Calculated properties

compound & functional & remark & thermochemical reaction threshold ΔE(0 K) [eV] \\
\hline
gas-phase dissociative ionization e⁻ + ScCl3(NHMe2) → ScCl2(NHMe2) + Cl⁺ + 2 e⁻ & B2GP-PLYP-D3(BJ)//ωB97X-D3(BJ) & not checked against measurements & 18.37 \\
the gas-phase dissociative ionization e⁻ + Fe(CO)3(NMe3) → Fe(CO)3⁺ + NMe3 + 2 e⁻ & PBE0-D3(BJ)//ωB97X-D3(BJ) & not checked against measurements & 8.42 \\
the gas-phase dissociative ionization e⁻ + Si(OH)2(OEt) → Si(OH)2⁺ + OEt + 2 e⁻ & CCSD(T)//ωB97X-D3(BJ) & not checked against measurements; a structure keeps a stray imaginary mode & 12.00 \\
electron-induced dipolar dissociation of gaseous PbOF2 into O⁻ and PbF2⁺ & B2GP-PLYP-D3(BJ)//ωB97X-D3(BJ) & not checked against measurements & 10.58 \\